hexagonal KCo2Mg9 (P6/mmm, No. 191)
functional: LAK
remark: doubtful: it includes the strain energy of another functional's geometry
formation energy: 0.22 eV per atom

tetragonal BaCaNb2O6 (P4/mmm, No. 123)
functional: r²SCAN
remark: doubtful
density of states within about 0.2 eV of the Fermi level: 0.253 states/eV per atom

monoclinic Sn2Ge2SSe7 (Cm, No. 8), uniaxial [001] strain of +2%
functional: PBE+D3(BJ)
energy relative to the unstrained cell: 2.812 meV/atom
uniaxial stress, positive in tension: 1.921 GPa

orthorhombic WMoN2 (Pmm2, No. 25)
functional: SCAN
density of states within about 0.2 eV of the Fermi level: 0.496 states/eV per atom
mean Fermi velocity: 5.814 10⁵ m/s

rhombohedral GeSi2C2 (R3m, No. 160)
functional: LDA
remark: doubtful: it includes the strain energy of another functional's geometry
formation energy: 0.62 eV per atom

rhombohedral Fe3SnGe (R3m, No. 160)
functional: MACE-MPA-0 (machine-learned potential)
elastic constant C44: 37.53 GPa

ScSbTe3, isolated sheet
functional: PBE
electron affinity: 4.79 eV

rhombohedral Na2ReMoO6 (R-3, No. 148)
functional: RPBE
density of states within about 0.2 eV of the Fermi level: 0.277 states/eV per atom

rhombohedral AlPSe3 (R-3, No. 148)
functional: r2SCAN+rVV10
volume: 22.4 Å³ per atom

PtNi3Al4 (R3)
functional: PET-OMAD-S (machine-learned potential)
volume: 12.7 Å³ per atom

FeCoPtNi (Pmmm), +1.6% biaxial strain in the (010) plane, other dimensions held
functional: revTPSS
computed band gap: 0.00 eV

AgInAu2Sn (P3m1)
functional: PBE
volume: 22.6 Å³ per atom

tetragonal AlGaN2 (P4/mmm, No. 123), uniaxial [110] strain of +1%
functional: r²SCAN
energy relative to the unstrained cell: 0.781 meV/atom
uniaxial stress, positive in tension: 2.790 GPa

tantalum disulphide, isolated sheet
functional: PBE
density of states within about 0.2 eV of the Fermi level: 0.756 states/eV per atom

orthorhombic V6BC3 (Amm2, No. 38)
functional: LDA
formation energy: -0.57 eV per atom

rhombohedral ScAlN2 (R-3m, No. 166)
functional: WC
formation energy: -1.88 eV per atom